Computed values

BeZnS2 (space group P3m1); PBEsol; a-axis length: 3.596 angstrom; lattice parameter c: 5.959 angstrom; density ρ: 3.446 g cm⁻³; average nearest-neighbor distance: 2.156 angstrom